- ZrSnSe<sub>4</sub>, point defect Sb<sub>Sn</sub> in a sheet, site fraction 1/6: PET-MAD-S 1.6 (machine-learned potential) substitution energy 0.55 eV
- Fe<sub>4</sub>PtNi<sub>3</sub> (space group Cmmm, No. 65), point defect Zn<sub>Pt</sub>, site fraction 1/4: MACE-MPA-0 (machine-learned potential) substitution energy 0.61 eV
- Ni2B (space group I4/mcm), N substituting for B, 1 in 8: PBEsol substitution energy 2.85 eV
- ordered CdSnAs<sub>0.5</sub>P<sub>1.5</sub> (space group C2, No. 5), point defect In<sub>Cd</sub>, site fraction 1/8: LDA (remark: doubtful: it includes the strain energy of another functional's geometry) substitution energy 0.28 eV
- cubic BSb, point defect Ga<sub>B</sub>, site fraction 1/27: PET-OMat-S+D3(BJ) (machine-learned potential) substitution energy 0.44 eV
- LaIrP (space group I4<sub>1</sub>md, No. 109), point defect As<sub>P</sub>, site fraction 1/10: PBEsol substitution energy 0.49 eV
- GaAlO<sub>3</sub> (space group R-3, No. 148), point defect Zn<sub>Ga</sub>, site fraction 1/8: PBEsol substitution energy 3.09 eV
- CsBrF<sub>4</sub> (space group C2/m, No. 12), point defect Se<sub>Br</sub> (site 2 of 2), site fraction 1/4: PBEsol substitution energy -1.45 eV
- In2GaAlAs4 (space group R3m), Si substituting for Ga, 1 in 4: SevenNet-0 (machine-learned potential) substitution energy 0.75 eV
- BaNa<sub>2</sub>S<sub>2</sub> (space group P-3m1, No. 164), point defect Se<sub>S</sub>, site fraction 1/12: r2SCAN substitution energy 0.10 eV
- orthorhombic ZnSiN2 (space group Pna21), B substituting for Si, 1 in 8: PBE substitution energy 3.14 eV
- PbSnTe<sub>2</sub> (space group P4/mmm, No. 123), point defect Se<sub>Te</sub> (next to 2 Pb and 4 Sn), site fraction 1/16: PET-MAD-S 1.6 (machine-learned potential) substitution energy -0.14 eV